We ran DFT-PBEsol on a single Ta adatom at a B step (with a triangular microfacet) of Pt(111) (remark: the same calculation in r2SCAN+rVV10 missed its lab check on barriers; the adatom is metastable, as it's lower once it enters or rearranges the surface) and found that its hopping barrier on the upper terrace is 0.183 eV, its hopping barrier along the step's foot is 0.665 eV, its Ehrlich-Schwoebel barrier by a hop (descent saddle less terrace saddle) is 1.108 eV, its barrier for descending the step by exchange, from its upper edge is 0.085 eV and its Ehrlich-Schwoebel barrier by exchange (descent saddle less terrace saddle) is 0.095 eV.
When Pd at the Σ19 (116)[1-10] symmetric tilt grain boundary in bcc Mo (one solute atom per 0.61 nm²) is calculated with DFT-PBEsol (remark: the same calculation in r2SCAN missed its lab check), the segregation energy from a substitutional site in bulk Mo (negative if bound) (most stable site) is -1.38 eV.
We ran TASK on interstitial oxygen near the interfaces of a ZrO2/SiO2 bilayer dielectric on Si(001) (4.7 Å into the amorphous ZrO2 from interface 3, the second interface of SiO2 with ZrO2, bonded to 1 Si + 2 Zr at charge -2) (remark: one site in one model; shallow levels aren't counted; includes a wider rearrangement of the stack; the defect moves or rebonds away from this site) and found that its stable charge across the gap of Si is -2 e.
When a defect pair of a Ti substitutional on Zr and an O vacancy defect (Ti_Zr–Vac_O) in monoclinic zirconium oxide (P2_1/c) (charge -1, spin 1/2, on the O site with 3 Zr at a mean 2.09 Å, about C1 symmetry, nucleus: Ti with 6 O at 2.04 to 2.40 Å, part of the defect and with the most spin) is calculated with DD-PBE0 on HSE06 geometries (remark: transition-metal guests' couplings missed their lab check; the orbital term is left out, and may be large), the axial ⁴⁷Ti hyperfine coupling b (A∥ = a + 2b) is 14.9 MHz.
We ran DFT-PBEsol on randomly located nitrogen interstitial defects (N_i) in CoSi (cobalt monosilicide) (P2_13) (concentration of 12.0 per 100 lattice sites, magnetic moments initialized parallel) (remark: not fully relaxed) and found that its density of states at the Fermi level is 0.40 states/(eV atom).
We ran r2SCAN-D4//rev-vdW-DF2 on solid V(iPr-amd)(C5Me5)Cl (P21/c molecular crystal with 4 formula units in the primitive unit cell) (remark: the same calculation in rev-vdW-DF2 missed its lab check on differences between like compounds) and found that its static sublimation energy (no vibrations) is 115.8 kJ/mol, its sublimation enthalpy at 298 K (estimated as the static energy minus 2RT) is 110.8 kJ/mol and its D4 dispersion part of the static sublimation energy is 73.8 kJ/mol.
When a defect pair of a Sn substitutional on Hf and an Y substitutional on Hf (Sn_Hf–Y_Hf) in monoclinic hafnium dioxide (P2_1/c) (charge +1, spin 1, about C1 symmetry, nucleus: Hf with 7 O at 2.01 to 2.34 Å, 3.8 Å from the atom with the most spin) is calculated with PBEsol on HSE06 geometries (remark: the isotropic part lacks core polarization), the isotropic ¹⁷⁷Hf hyperfine coupling a is -8.84 MHz and the axial ¹⁷⁷Hf hyperfine coupling b (A∥ = a + 2b) is 0.68 MHz.
When the band of the antisymmetric Si-N stretch of NH bonded to two Si (mixed with the bend of NH bonded to two Si; Si-F stretch of F bonded to Si; 9 modes per cell) on β-Si3N4(0001) with 6.0 F and 6.0 NH per nm² (in-plane cell area of 1.5 nm²) is calculated with r2SCAN+rVV10 (remark: such values missed their lab check in r2SCAN+rVV10), the harmonic wavenumber (intensity-weighted mean) is 962 cm-1.
When a Ge dangling bond (backed by two Ge and one O) near the interface of HfO2 on Ge(001) (0.4 Å into the Ge from interface 2, the lower (001) face of Ge against HfO2, total charge 0, reaction: Ge-H + H′2 → Ge-H′ + HH′) is calculated with RPBE (remark: one path at one site in one model; an end point may not be fully relaxed; the path dips below its start; not checked against measurements), the reaction energy (final less initial state) is 0.00 eV.
We ran hybrid DFT (HSE06) on Au on Si's site next to interstitial vanadium (V, which isn't a vacancy) in diamond cubic Si (Fd-3m) (charge 0, spin 1, about C3v symmetry, nucleus: Au with 4 Si at 2.34 to 2.44 Å and 1 V at 2.58 Å, part of the defect, 2.58 Å from the atom with the most spin) (remark: transition-metal guests' couplings missed their lab check) and found that its principal ¹⁹⁷Au hyperfine value (smallest in size) is -16.0 MHz, its principal ¹⁹⁷Au hyperfine value (middle in size) is -16.0 MHz, its principal ¹⁹⁷Au hyperfine value (largest in size) is -22.3 MHz and its core-polarization part of the isotropic ¹⁹⁷Au hyperfine coupling is -1.56 MHz.
We ran r2SCAN+rVV10 on a PbZr0.5Ti0.5O3(001) thin-film capacitor (polar tetragonal P4mm phase) with O-terminated IrO2(101) electrodes at zero bias (short circuit) (11 cation planes thick, ending in (Zr,Ti)O2, ordered alloy, rutile IrO2 strained to fit the film, abrupt single-domain model, at the interface that the polarization points away from) (remark: not checked against measurements; the electrode is strained by up to 5.9%; an electrode reconstructed; the film reconstructed here) and found that its areal density of contacts from the film's Zr to the electrode's Ir is 6.3 per nm², its shortest length of contacts from the film's Zr to the electrode's Ir is 3.11 Å and its mean length of contacts from the film's Zr to the electrode's Ir is 3.38 Å.
We ran RPBE on a regular In-O bond in the near-interface region of Al2O3 on the cation-terminated (001) surface of In0.5Ga0.5As (0.5 Å into the amorphous Al2O3 from interface 1, the upper cation-terminated (001) face of In0.5Ga0.5As against Al2O3, total charge 0, reaction: among the atoms of In-O + HF, a step that breaks In-O and F-H and forms O-H) (remark: one path at one site in one model; not checked against measurements) and found that its reaction energy (final less initial state) is -1.10 eV.
When randomly placed Pd atoms on Co sites in CoSi2 (Fm-3m) (12.1 per 100 lattice sites, or 36% of the Co sites, atoms at rest, averaged over directions) is calculated with LDA + Kubo-Greenwood on PBEsol geometries (remark: the extrapolation to zero broadening is over 20% unsure), the residual resistivity is 14.1 μΩ cm and the residual resistivity per defect concentration is 1.2 μΩ cm per % of sites.
When gaseous SbCl3(PMe3) (name: trichloro(trimethylphosphine)antimony) is calculated with ωB97M-V//ωB97X-D3(BJ) (remark: not checked against measurements), the vertical ionization energy is 8.82 eV, the adiabatic ionization energy (the cation is in loosely held pieces) is 7.71 eV, the adiabatic electron affinity is 1.53 eV and the anion vertical detachment energy is 2.65 eV.
We ran r2SCAN+rVV10 on the reaction Ga* + 3 HCl(g) + NMe3(g) → Ga vacancy holding 3 H + GaCl3(NMe3)(g) at a top Ga atom (originally bonded to 3 O) on bare (010) surface of β-Ga2O3 (surface area of 1.37 nm² per cell) (remark: not checked against measurements; the surface is metastable, as it has a lower form) and found that its overall reaction energy per atom removed is -5.69 eV.
When an isolated Mo adatom on C11b-phase MoSi2(112) with Si surface termination (most stable rearrangement of the surface atoms found with 1×1 periodicity) is calculated with DFT (r2SCAN) (remark: this method missed its lab check on pure metals' adatoms; a lower path may exist; may depend on the cell's size; uses lower magnetic states in which it wasn't relaxed; this form of the face wouldn't be stable in equilibrium; may not be converged with the cell's size), the activation energy of diffusion, formation plus migration (along [11-1], stoichiometric crystal at 300 °C) is 3.78 eV and the activation energy of diffusion, formation plus migration (across [11-1], stoichiometric crystal at 300 °C) is 3.88 eV.
We ran transition-state theory on RPBE with PBEsol's prefactor on one Ag atom adsorbed on the Rh(111) slab with an applied equibiaxial tensile strain of 1.5% (remark: not checked against measurements; only a scale, as the barrier is under 3 kT) and found that its rate per path of hopping in the easiest direction (25 °C) is 8e+10 s⁻¹, its rate per path of hopping in the easiest direction (100 °C) is 1.4e+11 s⁻¹, its rate per path of hopping in the easiest direction (250 °C) is 2.7e+11 s⁻¹ and its rate per path of hopping in the easiest direction (400 °C) is 3.8e+11 s⁻¹.
We ran hybrid DFT (HSE06) on a Ga vacancy near the interface of SiO2 on GaN(1-100) (0.6 Å into the GaN from interface 2, at a site bonded to 3 N + 1 O) (remark: one site in one model; a metastable level; a nearby site is lower; a lower state of another sort isn't counted; not converged with the cell's size; this method missed its lab check) and found that its transition level above valence band of GaN (-2/-3) is 2.71 eV, its transition level below conduction band of GaN (-2/-3) is 0.50 eV, its transition level above valence band of amorphous SiO2 (-2/-3) is 3.98 eV and its transition level below conduction band of amorphous SiO2 (-2/-3) is 3.49 eV.
When the reaction Y(NMe2)* + F* + Ga(NMe2)3(g) → Y(NMe2)2* + GaF(NMe2)2(g) at a top Y atom (originally bonded to 3 O and 3 F) on fluorinated bixbyite Y2O3(111), with 3.1 F per nm² (1.94 nm² cell) is calculated with rev-vdW-DF2//r2SCAN+rVV10 (remark: not checked against measurements; a state may be metastable), the reaction energy of the ligand's uptake is 1.40 eV.
When the reaction O2* → 2 O* on Ru(0001) precovered with 1.3 hfac per nm² (1.59 nm² cell, hfac: hexafluoroacetylacetonate) is calculated with harmonic transition-state theory on optB88-vdW//rev-vdW-DF2 (remark: the same calculation in rev-vdW-DF2 missed its lab check on clean surfaces' barriers; no saddle was found on the path), the log10 of the backward rate constant in s⁻¹ (300 °C, per site at unit coverages) is -21.3.
When an Zr atom dissolved interstitially in amorphous HfO2 (average of the lowest-energy sites of the cells) is calculated with DFT (r2SCAN) (remark: not checked against measurements; a learned potential made the glass; charge or spin leaves the guest in some cells), the transition level above valence band (+4/+3) is 3.20 eV and the transition level above valence band (+1/0) is 3.87 eV.
When an O atom (of a hydroxyl; neighbours Zn at 2.00 Å (which has 4 O), Zn at 2.03 Å (3 O), Zn at 2.05 Å (4 O); H at 0.998 Å; 1.0 Å from the defect) at interstitial H (charge -1; as a hydroxyl; nearest metals Zn at 2.4 Å, Zn at 2.4 Å, Zn at 2.4 Å, Zn at 2.7 Å and Ga at 2.9 Å) in amorphous Ga-Zn mixed oxide with a molar Ga-to-Zn ratio of 1:2 is calculated with DFT (r2SCAN) (remark: not checked against measurements; a learned potential made the glass; it may ionize in a larger cell; metals trap two of the electrons, and in HSE06 such forms are almost never as stable as charge +1; includes a lasting rearrangement of the glass; without the cell's charged background, about 0.2 eV higher per unit of positive charge; with the core hole its sign may differ), the initial-state O 1s binding-energy shift (relative to its element's mean in the defect-free film) is 0.51 eV and the initial-state O 1s binding-energy shift (relative to the same atom without the defect) is 0.52 eV.
When a Ni substitutional on Al (Ni_Al) in AlN (aluminum nitride) (spin-1/2 defect with q = -2, phonon-electron scattering omitted, mean over crystal directions) is calculated with HSE06 (partly with r2SCAN force constants) + T-matrix and Boltzmann transport (remark: the same calculation in r2SCAN missed its lab check on dopants that give free carriers; the defect's scattering is probably a little low; leaves out scattering by the defect's spin or reorientation; rough, as an atom is too loosely held to be harmonic), the lattice thermal conductivity at 300 K (1e17 defects/cm³) is 339 W/(m K), the lattice thermal conductivity at 300 K (1e18 defects/cm³) is 332 W/(m K), the lattice thermal conductivity at 300 K (1e19 defects/cm³) is 279 W/(m K), the lattice thermal conductivity at 300 K (1e20 defects/cm³) is 131 W/(m K) and the lattice thermal conductivity at 300 K (1e21 defects/cm³) is 30.4 W/(m K).
When B at the Σ19 symmetric tilt grain boundary of bcc W with boundary plane (116) and tilt axis [1-10] (energetically preferred interstitial position, 0.62 nm² of boundary area per solute atom) is calculated with DFT (r2SCAN) (remark: this method missed its lab check), the segregation energy from an interstitial site in bulk W (negative if bound) is -4.09 eV.